Simulation summary

With optB88-vdW//rev-vdW-DF2, we obtain for the reaction SiCl2CH3* → SiClCH3* + Cl* on Si-terminated hexagonal MoSi2(10-11) (remark: the same calculation in rev-vdW-DF2 missed its lab check) a barrier height from the adsorbed reactant to the transition state of 0.24 eV.